First-principles data

cubic perovskite SrSnO3, -1.5% equibiaxial strain in (111) / PBEsol / energy relative to the unstrained cell 5.882 meV/atom / mean in-plane stress, positive in tension -4.620 GPa
KBaP (space group F-43m) / HSE06 / theoretical band gap 1.77 eV
CuInCr4Se8 (space group F-43m), spins up-up-down-down / PBEsol / mean distance to the nearest neighbour 2.483 Å
GdBiSO2 (space group Cm) / SCAN0 / net magnetic moment 1.40 μB per atom